First-principles data

When the tetragonal intermetallic Ta2MoCo (110) surface in P4/mmm, #123 (4.5 Å thick layer) is calculated with r²SCAN, the surface formation energy is 2.5 J/m2.

When the orthorhombic Y5SbBi4 (100) surface in Immm, #71 (4.4 Å thick layer) is calculated with SevenNet-l3i5 (machine-learned potential), the surface formation energy is 0.8 J/m2.

We ran PET-OMAD-S (machine-learned potential) on the rhombohedral ordered Ca2NCl0.5I0.5 (11-20) surface in R-3m, #166 (5.5 Å thick layer) and found that its surface formation energy is 0.9 J/m2.

When the (010) surface of MgZn6Ga2 in Immm (3.7 Å film) is calculated with HSE06 (remark: doubtful: it includes the strain energy of another functional's geometry), the surface formation energy is 0.9 J/m2.

We ran PET-OMat-S (machine-learned potential) on the monoclinic Y6Bi3TeSe2 (010) surface in C2/m, #12 (6.4 Å thick layer) and found that its surface formation energy is 0.9 J/m2.

We ran r²SCAN on the trigonal TiNbCAs (11-20) surface in P-3m1, #164 (4.9 Å thick layer) and found that its surface formation energy is 2.3 J/m2.

When the MnP-type platinum silicide (110) surface (6.1 Å thick layer) is calculated with HSE06 (remark: doubtful: it includes the strain energy of another functional's geometry), the surface formation energy is 1.6 J/m2.

We ran EAM (force field) on the orthorhombic intermetallic Fe6CoPd5 (001) surface in Immm, #71 (16.8 Å thick layer) and found that its surface formation energy is 1.7 J/m2.

When the hexagonal Na3Sr3Sb2Bi (10-10) surface in P-62m, #189 (21.3 Å thick layer) is calculated with PET-OMat-S (machine-learned potential), the surface formation energy is 0.5 J/m2.

When the rhombohedral ordered CdS0.4Se0.6 (11-20) surface in R3m, #160 (8.5 Å thick layer) is calculated with PET-MAD-S 1.6+D3(BJ) (machine-learned potential), the surface formation energy is 0.5 J/m2.

We ran HISS on the (010) surface of orthorhombic silver indium titanium sulfide (AgInTiS3) in Cmcm, #63 (15.1 Å thick layer) (remark: doubtful: it includes the strain energy of another functional's geometry) and found that its surface formation energy is 0.4 J/m2.

We ran PBEsol on the tetragonal actinium oxychloride (100) surface in P4/nmm, #129 (10.5 Å thick layer) and found that its surface formation energy is 0.8 J/m2.

We ran PBEsol on the (100) surface of NbPd7 in I4/mmm (3.9 Å film) and found that its surface formation energy is 2.0 J/m2.

When the (110) surface of orthorhombic barium copper manganese selenide (BaCuMnSe3) in Cmcm, #63 (11.4 Å thick layer) is calculated with r²SCAN, the surface formation energy is 0.4 J/m2.

When the (11-20) surface of CaIn2 in P63/mmc (9.7 Å film) is calculated with r²SCAN, the surface formation energy is 0.9 J/m2.

When the NiAs-type aluminum phosphide (11-20) surface (7.2 Å thick layer) is calculated with WC (remark: doubtful: it includes the strain energy of another functional's geometry), the surface formation energy is 0.9 J/m2.

We ran r²SCAN on the (100) surface of tetragonal barium magnesium oxide (BaMgO2) in P4/nmm, #129 (11.8 Å thick layer) and found that its surface formation energy is 1.0 J/m2.

We ran HISS on the (100) surface of BaMg2AgZn in I4mm (6.8 Å film) (remark: doubtful: it includes the strain energy of another functional's geometry) and found that its surface formation energy is 0.6 J/m2.

When the pyrite palladium pernitride (110) surface (6.9 Å thick layer) is calculated with MACE-MPA-0 (machine-learned potential) (remark: doubtful: a label or description may not fit the structure that was computed), the surface formation energy is -1.3 J/m2.

We ran PBEsol on the tetragonal GaAl2BN4 (100) surface in I-4, #82 (6.3 Å thick layer) (remark: doubtful: a missing or small moment may come from starting with too little spin, or none) and found that its surface formation energy is 4.7 J/m2.

We ran PBEsol on the monoclinic TiNbCN (001) surface in C2/m, #12 (15.5 Å thick layer) and found that its surface formation energy is 2.0 J/m2.

When the monoclinic KO3I (010) surface in P2_1/m, #11 (12.7 Å thick layer) is calculated with SCAN (remark: doubtful: it includes the strain energy of another functional's geometry), the surface formation energy is 0.2 J/m2.

We ran r²SCAN on the cubic intermetallic MnAuCuAl (110) surface in F-43m, #216 (6.5 Å thick layer) (remark: doubtful: it includes the strain energy of another functional's geometry) and found that its surface formation energy is 1.2 J/m2.

We ran r²SCAN on the (10-10) surface of rhombohedral gallium bismuth telluride (GaBiTe2) in R-3m, #166 (7.6 Å thick layer) and found that its surface formation energy is 0.3 J/m2.

When the (100) surface of tetragonal barium gold indium silicide (BaAuIn2Si) in I4mm, #107 (9.2 Å thick layer) is calculated with PET-MAD-S 1.6 (machine-learned potential), the surface formation energy is 0.7 J/m2.

We ran PET-OMat-S (machine-learned potential) on the trigonal B3P2As (11-20) surface in P3m1, #156 (4.9 Å thick layer) and found that its surface formation energy is 1.7 J/m2.

We ran LDA on the (11-20) surface of Ti2GeN in R-3m (4.5 Å film) (remark: doubtful: it includes the strain energy of another functional's geometry) and found that its surface formation energy is 2.2 J/m2.

When the (0001) surface of Ta2NbCo9 in R-3m (6.2 Å film) is calculated with PBEsol, the surface formation energy is 3.0 J/m2.

When the tetragonal intermetallic LaScTiIr2 (100) surface in I-4m2, #119 (6.4 Å thick layer) is calculated with MACE-MPA-0 (machine-learned potential), the surface formation energy is 1.3 J/m2.

We ran HSE06 on the (101) surface of Fe6Co2N in I4/mmm (16.5 Å film) (remark: doubtful: it includes the strain energy of another functional's geometry) and found that its surface formation energy is 2.1 J/m2.

We ran r²SCAN on the (110) surface of Heusler TiPd2Al in Fm-3m (15.3 Å film) and found that its surface formation energy is 1.6 J/m2.

We ran r²SCAN on the tetragonal ordered Zr0.8Ti0.2C (110) surface in I4/mmm, #139 (4.6 Å thick layer) and found that its surface formation energy is 1.7 J/m2.